PbTa3S6 (P6_3/mcm) (r2SCAN lattice parameters and atomic positions) was studied in PBEsol + Boltzmann transport with a constant mean free path (remark: the same calculation in r2SCAN missed its lab check; so anisotropic that a polycrystal's value can lie far from the mean), where its ordinary weak-field Hall coefficient at 295 K (negative if electron-like) (field along a) equals 9.02 ×10⁻¹⁰ m³/C, its ordinary weak-field Hall coefficient at 295 K (negative if electron-like) (field along c) equals 15.8 ×10⁻¹⁰ m³/C and its ordinary weak-field Hall coefficient at 295 K (negative if electron-like) (averaged over directions) equals 11.3 ×10⁻¹⁰ m³/C.

Within LAK + Boltzmann transport with a constant relaxation time, LaRu4B4 (P4_2/n) (r2SCAN lattice parameters and atomic positions) (remark: the same calculation in r2SCAN missed its lab check on Hall coefficients for a constant mean free path) is found to have an ordinary weak-field Hall coefficient at 295 K (negative if electron-like) (field along a) of 9.72 ×10⁻¹⁰ m³/C, an ordinary weak-field Hall coefficient at 295 K (negative if electron-like) (field along c) of 2.52 ×10⁻¹⁰ m³/C and an ordinary weak-field Hall coefficient at 295 K (negative if electron-like) (averaged over directions) of 7.32 ×10⁻¹⁰ m³/C.

Mg2Ir5GaB2 (P4/mbm) (r2SCAN lattice parameters and atomic positions) was studied in r2SCAN + Boltzmann transport with a constant relaxation time (remark: this method missed its lab check on Hall coefficients for a constant mean free path), where its ordinary weak-field Hall coefficient at 295 K (negative if electron-like) (field along a) equals 2.68 ×10⁻¹⁰ m³/C, its ordinary weak-field Hall coefficient at 295 K (negative if electron-like) (field along c) equals 3.93 ×10⁻¹⁰ m³/C and its ordinary weak-field Hall coefficient at 295 K (negative if electron-like) (averaged over directions) equals 3.10 ×10⁻¹⁰ m³/C.

Within r2SCAN + Boltzmann transport with a constant mean free path, Na5Sn2 (R-3m) (r2SCAN lattice parameters and atomic positions) (remark: this method missed its lab check; a component's sign depends on the scattering that is assumed) is found to have an ordinary weak-field Hall coefficient at 295 K (negative if electron-like) (field along a) of 11.2 ×10⁻¹⁰ m³/C, an ordinary weak-field Hall coefficient at 295 K (negative if electron-like) (field along c) of -0.192 ×10⁻¹⁰ m³/C and an ordinary weak-field Hall coefficient at 295 K (negative if electron-like) (averaged over directions) of 7.38 ×10⁻¹⁰ m³/C.

hcp lead (P6_3/mmc) was studied in PBEsol + Boltzmann transport with electron-phonon scattering (remark: the same calculation in r2SCAN missed its lab check on Hall coefficients for a constant mean free path; the phonons aren't converged), where its ordinary weak-field Hall coefficient at 295 K (negative if electron-like) (field along a) equals 0.673 ×10⁻¹⁰ m³/C, its ordinary weak-field Hall coefficient at 295 K (negative if electron-like) (field along c) equals 0.878 ×10⁻¹⁰ m³/C, its ordinary weak-field Hall coefficient at 295 K (negative if electron-like) (averaged over directions) equals 0.742 ×10⁻¹⁰ m³/C and its phonon-limited Hall mobility at 295 K (from the means over directions) equals 5.1 cm²/(V s).

delta-Pd2Al3 (P-3m1) (r2SCAN lattice parameters and atomic positions) was studied in HSE06 + Boltzmann transport with a constant mean free path (remark: the same calculation in r2SCAN missed its lab check), where its ordinary weak-field Hall coefficient at 295 K (negative if electron-like) (field along a) equals 1.87 ×10⁻¹⁰ m³/C, its ordinary weak-field Hall coefficient at 295 K (negative if electron-like) (field along c) equals 3.15 ×10⁻¹⁰ m³/C and its ordinary weak-field Hall coefficient at 295 K (negative if electron-like) (averaged over directions) equals 2.29 ×10⁻¹⁰ m³/C.

Cu7Cd4As (Pnnm) (r2SCAN-relaxed structure, c < a < b) was studied in r2SCAN + Boltzmann transport with a constant relaxation time (remark: this method missed its lab check on Hall coefficients for a constant mean free path; a component's sign depends on the scattering that is assumed), where its ordinary weak-field Hall coefficient at 295 K (negative if electron-like) (field along a) equals -0.274 ×10⁻¹⁰ m³/C, its ordinary weak-field Hall coefficient at 295 K (negative if electron-like) (field along b) equals 0.590 ×10⁻¹⁰ m³/C, its ordinary weak-field Hall coefficient at 295 K (negative if electron-like) (field along c) equals -0.213 ×10⁻¹⁰ m³/C and its ordinary weak-field Hall coefficient at 295 K (negative if electron-like) (averaged over directions) equals 0.034 ×10⁻¹⁰ m³/C.

Hf2Al3 (Fdd2) (r2SCAN-relaxed structure, c < a < b) was studied in r2SCAN + SOC + Boltzmann transport with a constant relaxation time (remark: the same calculation in r2SCAN missed its lab check on Hall coefficients for a constant mean free path), where its ordinary weak-field Hall coefficient at 295 K (negative if electron-like) (field along a) equals 3.59 ×10⁻¹⁰ m³/C, its ordinary weak-field Hall coefficient at 295 K (negative if electron-like) (field along b) equals 2.62 ×10⁻¹⁰ m³/C, its ordinary weak-field Hall coefficient at 295 K (negative if electron-like) (field along c) equals 3.90 ×10⁻¹⁰ m³/C and its ordinary weak-field Hall coefficient at 295 K (negative if electron-like) (averaged over directions) equals 3.37 ×10⁻¹⁰ m³/C.